Calculated properties

Calculations on the complex formed by H in an interstitial position and a Si-on-C antisite defect in 4H-SiC in P6$_3$mc (quasi-cubic (k) C site, total magnetic moment 0 μB for q = +1 and 1 μB for q = 0, metastable configuration for q = 0) with DFT-r2SCAN (remark: one charge is never the lowest (negative U); this method missed its lab check) yield a transition level above valence band (+1/0) of 1.82 eV and a transition level below conduction band (+1/0) of 0.79 eV.
Calculations on the complex formed by a Ga-for-Al substitution and a F-for-O substitution in alpha-Al$_2$O$_3$ (ground-state structure at each charge state q) with DFT-r2SCAN (remark: its two charges lie on unlike sites or axes; not checked against measurements) yield a transition level above valence band (+1/-1) of 5.75 eV, a pressure coefficient of the transition level's height above the valence band (+1/-1) of 31 meV/GPa and a pressure coefficient of the transition level's depth below the conduction band (+1/-1) of 19 meV/GPa.
With DD-RSH-CAM, we obtain for a K-for-Al substitution in yttrium aluminum garnet (Y$_3$Al$_5$O$_{12}$) (at the 16a Wyckoff position with 6 O nearest neighbours, average distance 1.92 Å) (remark: a lower state may be missing; the host's gap may be too wide) a transition level above valence band (-1/-2) of 2.82 eV and a transition level below conduction band (-1/-2) of 5.26 eV.
Calculations on an adatom of Ga on free-standing monolayer 2H-WS2 with r²SCAN+rVV10 (remark: depends on the cell's size; the carrier is lower when delocalised; such values missed their lab check) yield a transition level above valence band (0/-1) of 2.42 eV, a transition level below conduction band (0/-1) of -0.45 eV and a transition level relative to the vacuum level (0/-1) of -3.53 eV.
With DFT-r2SCAN, we obtain for the complex formed by a Ti-for-Mg substitution and a B-for-Mg substitution in MgO (ground-state structure at each charge state q) (remark: not checked against measurements) a transition level above valence band (+2/+1) of 4.14 eV, a pressure coefficient of the transition level's height above the valence band (+2/+1) of 5 meV/GPa and a pressure coefficient of the transition level's depth below the conduction band (+2/+1) of 56 meV/GPa.
Calculations on Ir on Al's site in InAl3P4 in P-43m (an ordered alloy) with r²SCAN with HSE06 band edges (remark: spin-orbit coupling matters here, and is left out; less sure for a partly filled d or f shell; the host's gap may be too narrow) yield a transition level above valence band (+2/+1) of 0.38 eV, a transition level below conduction band (+2/+1) of 2.02 eV, a transition level above valence band (+1/0) of 0.95 eV, a transition level below conduction band (+1/0) of 1.45 eV, a transition level above valence band (0/-1) of 1.67 eV and a transition level below conduction band (0/-1) of 0.73 eV.
Calculations on the complex formed by C in an interstitial position and substitutional Al in Si (total magnetic moment 1 μB for q = 0 and 0 μB for q = -1, metastable configuration at q = -1) with DFT-r2SCAN (remark: this method missed its lab check) yield a transition level above valence band (0/-1) of 0.66 eV and a transition level below conduction band (0/-1) of 0.12 eV.
With DD-RSH-CAM, we obtain for a Cr-for-Ga substitution in luzonite Ga$_3$AlAs$_4$ (ordered alloy) (remark: less sure for a partly filled d or f shell; this method missed its lab check) a transition level above valence band (0/-1) of 0.46 eV and a transition level below conduction band (0/-1) of 1.43 eV.
With DFT-HSE06, we obtain for the complex formed by a Sn-for-Ga substitution and a Fe-for-Ga substitution in monoclinic Ga$_2$O$_3$ (ground-state structure at each charge state q) (remark: not checked against measurements) a transition level above valence band (+1/0) of 3.32 eV, a pressure coefficient of the transition level's height above the valence band (+1/0) of 17 meV/GPa and a pressure coefficient of the transition level's depth below the conduction band (+1/0) of 29 meV/GPa.
With r²SCAN+rVV10 with HSE06 band edges, we obtain for F in an interstitial position in orthorhombic Sb$_2$Se$_3$ in Pnma (remark: a lower state may be missing) a transition level above valence band (+1/-1) of 0.29 eV and a transition level below conduction band (+1/-1) of 1.12 eV.
Calculations on Pd in an interstitial position in Al$_2$SbAs in P$\bar{4}$m2 (ordered alloy) with G0W0 from r²SCAN + r²SCAN+rVV10 relaxation energies (remark: a lower state may be missing; spin-orbit coupling matters here, and is left out; less sure for a partly filled d or f shell; not converged with the cell's size; not checked against measurements) yield a transition level above valence band (+1/0) of 0.30 eV.
Calculations on the complex formed by a Si-for-Hf substitution and an Al-for-Hf substitution in ferroelectric orthorhombic HfO$_2$ (ground-state structure at each charge state q) with DFT-r2SCAN (remark: not checked against measurements) yield a transition level above valence band (-1/-3) of 4.40 eV, a pressure coefficient of the transition level's height above the valence band (-1/-3) of 25 meV/GPa and a pressure coefficient of the transition level's depth below the conduction band (-1/-3) of -14 meV/GPa.
Calculations on vanadium (V, which isn't a vacancy) on Sb's site in stibnite Sb2S3 in Pnma (on the 4c site with 5 S neighbours at a mean 2.70 Å) with r²SCAN+rVV10 with HSE06 band edges (remark: less sure for a partly filled d or f shell; a charge may not be stable; this method missed its lab check) yield a transition level above valence band (-3/-4) of 1.79 eV and a transition level below conduction band (-3/-4) of 0.04 eV.
With DFT-HSE06, we obtain for Ni on Sc's site in cubic Sc2O3 in Ia-3 (on the 8a site with 6 O neighbours at a mean 2.12 Å) (remark: less sure for a partly filled d or f shell; the host's gap may be too narrow; this method missed its lab check) a transition level above valence band (+1/0) of 1.23 eV, a transition level below conduction band (+1/0) of 4.48 eV, a transition level above valence band (0/-1) of 1.51 eV and a transition level below conduction band (0/-1) of 4.21 eV.
Calculations on a Pt-for-Al substitution in InAl$_7$N$_8$ in Cm (atomically ordered alloy, substitution at the 2a Wyckoff site, 4 neighbouring N atoms, average site–N distance 1.91 Å) with r²SCAN with HSE06 band edges (remark: spin-orbit coupling matters here, and is left out; less sure for a partly filled d or f shell; an unsure finite-size correction; the host's gap may be too narrow) yield a transition level above valence band (-2/-3) of 4.11 eV and a transition level below conduction band (-2/-3) of 0.42 eV.
Calculations on interstitial Fe in Al8SbAs7 in F-43m (an ordered alloy) with DFT-HSE06 (remark: a lower state may be missing; less sure for a partly filled d or f shell; this method missed its lab check) yield a transition level above valence band (+1/0) of 1.65 eV and a transition level below conduction band (+1/0) of 0.01 eV.
Calculations on a vacancy of Se in zinc-blende ZnSe in F-43m (net spin 1 μB at charge +1 and 0 μB at charge 0) with HISS (remark: one charge is never the lowest (negative U); this method missed its lab check) yield a transition level above valence band (+1/0) of 1.38 eV and a transition level below conduction band (+1/0) of 1.49 eV.
Calculations on O on N's site next to a vacancy of N in β-Si3N4 in P63/m (on the N site with 3 Si neighbours at a mean 1.73 Å and the N site with 3 Si neighbours at a mean 1.74 Å, net spin 1 μB at charge +1 and 0 μB at charge 0) with DD-r²SCAN (remark: one charge is never the lowest (negative U)) yield a transition level above valence band (+1/0) of 2.30 eV and a transition level below conduction band (+1/0) of 4.65 eV.
Calculations on the complex formed by the vacancy and substitutional S in diamond (C) (M$_{tot}$ = 1 μ_B at q = -1, M$_{tot}$ = 0 μ_B at q = -2) with DFT-r2SCAN (remark: this method missed its lab check) yield a transition level above valence band (-1/-2) of 4.00 eV and a transition level below conduction band (-1/-2) of 0.36 eV.
With DD-RSH-CAM + a hydrogenic model with r²SCAN's band mass, we obtain for Cu in an interstitial position in Bi$_3$SbTe$_6$ in R$\bar{3}$m (ordered alloy) (remark: a lower state may be missing; spin-orbit coupling matters here, and is left out; less sure for a partly filled d or f shell; this method missed its lab check) a transition level above valence band (+1/0) of 0.56 eV and a transition level below conduction band (+1/0) of 0.00 eV.
Calculations on the complex formed by an O-site vacancy and a Ga-for-Hf substitution in HfZrO$_4$ in Pc (O site, CN = 2 Hf + 1 Zr, ⟨d⟩ = 2.11 Å, M = 1 μB (q = -2) and 0 μB (q = -3)) with DFT-r2SCAN (remark: it has rearranged away from the named sites; this method missed its lab check) yield a transition level above valence band (-2/-3) of 4.38 eV and a transition level below conduction band (-2/-3) of 0.09 eV.
With DFT-r2SCAN, we obtain for a Cu-for-B substitution in cubic BAs in F$\bar{4}$3m (M$_{tot}$ = 2 μ_B at q = 0, M$_{tot}$ = 1 μ_B at q = -1) (remark: the spin is unsure; this method missed its lab check) a transition level above valence band (0/-1) of 0.32 eV and a transition level below conduction band (0/-1) of 1.05 eV.
Calculations on a Ge-for-Hf substitution in hafnon (HfSiO$_4$) (M$_{tot}$ = 0 μ_B at q = 0, M$_{tot}$ = 1 μ_B at q = -1) with DFT-HSE06 (remark: one charge is never the lowest (negative U)) yield a transition level above valence band (0/-1) of 4.05 eV and a transition level below conduction band (0/-1) of 3.20 eV.
Calculations on P on Cl's site in free-standing monolayer BiOCl with r²SCAN+rVV10 (remark: one charge is never the lowest in HSE06 (negative U); such values missed their lab check) yield a transition level above valence band (-1/-2) of 2.13 eV, a transition level below conduction band (-1/-2) of 1.07 eV and a transition level relative to the vacuum level (-1/-2) of -5.58 eV.